Simulation summary

HSE06 + SOC run on tetragonal Ag2HgSiTe4 (I-42m), positive charge carriers (holes) finished: Seebeck coefficient (1e+18 cm⁻³ doping, 600 K) = 504 μV K⁻¹, Seebeck coefficient (1e+19 cm⁻³ doping, 600 K) = 344 μV K⁻¹, Seebeck coefficient (1e+20 cm⁻³ doping, 600 K) = 174 μV K⁻¹, Seebeck coefficient (1e+21 cm⁻³ doping, 600 K) = 79 μV K⁻¹